Computed values

HSE06 hybrid DFT predicts that the (10-10) surface of Au3Cu (P63/mmc) (9.7 Å film) (remark: doubtful) has a density of states within about 0.2 eV of the Fermi level of 0.231 states/eV per atom.

HSE12 gives a tetragonal Ag4Cu(100) slab (P4/nmm) (d_slab = 7.1 Å) a density of states within about 0.2 eV of the Fermi level of 0.232 states/eV per atom.

HSE06 hybrid DFT gives a (311)-oriented surface of awaruite (Ni3Fe) (d_slab = 6.3 Å) (remark: doubtful: the run may have ended in a false, metastable or unconverged electronic or spin state) a density of states within about 0.2 eV of the Fermi level of 0.228 states/eV per atom, a spin polarisation near the Fermi level of -12.69 % and a largest spin moment on one atom of 3.487 μB.

r2SCAN+SOC predicts that a tetragonal Sc3VRu4(110) slab (P4/mmm) (d_slab = 4.4 Å) has a density of states within about 0.2 eV of the Fermi level of 0.678 states/eV per atom.

HSE06 hybrid DFT gives a tetragonal Co3Ni(100) slab (I4/mmm) (d_slab = 5.2 Å) a density of states within about 0.2 eV of the Fermi level of 0.229 states/eV per atom, a spin polarisation near the Fermi level of 7.14 % and a largest spin moment on one atom of 2.111 μB.

DFT-LDA predicts that a cubic RuRhZnSn(110) slab (F-43m) (d_slab = 8.7 Å) (remark: doubtful) has a density of states within about 0.2 eV of the Fermi level of 0.694 states/eV per atom.

r2SCAN+SOC gives the (010) surface of Sc5MoN6 (C2/m) (14.0 Å film) a density of states within about 0.2 eV of the Fermi level of 0.440 states/eV per atom.

DFT-LDA gives a tetragonal Sc2ZrIn(100) slab (I-4m2) (d_slab = 6.5 Å) a density of states within about 0.2 eV of the Fermi level of 1.581 states/eV per atom.

HSE06 hybrid DFT predicts that a (111) film of TaRh3 (about 11 Å thick, with Pd for the outermost Rh) has a density of states within about 0.2 eV of the Fermi level of 0.522 states/eV per atom.

vdW-DF-cx predicts that a tetragonal HfTaSi(001) slab (I4/mmm) (d_slab = 7.2 Å) has a density of states within about 0.2 eV of the Fermi level of 0.598 states/eV per atom.

vdW-DF-cx gives a (001) surface slab of CaPdIn2 (thickness ≈ 8 Å, Al substituted for the outermost In) (remark: doubtful) a density of states within about 0.2 eV of the Fermi level of 0.518 states/eV per atom.

BLYP gives PtPdAgB (R3m) a density of states within about 0.2 eV of the Fermi level of 0.222 states/eV per atom and a mean Fermi velocity of 7.451 10⁵ m/s.

r2SCAN+rVV10+SOC gives an orthorhombic Ca2MgPt2(100) slab (Immm) (d_slab = 6.4 Å) a density of states within about 0.2 eV of the Fermi level of 0.412 states/eV per atom.

OFR2 predicts that a (001) surface slab of Ag8Zn2Ga (approximately 12 Å thick, indexed in the ordered unit cell, with Au on the outermost Ag sites) has a density of states within about 0.2 eV of the Fermi level of 0.350 states/eV per atom.

rMS-RPBEl gives a hexagonal HfTaB4(11-20) slab (P6/mmm) (d_slab = 6.2 Å) a density of states within about 0.2 eV of the Fermi level of 0.273 states/eV per atom.

DFT-LDA gives a tetragonal BaAl2Ge2(101) slab (I4/mmm) (d_slab = 12.1 Å) a density of states within about 0.2 eV of the Fermi level of 0.269 states/eV per atom.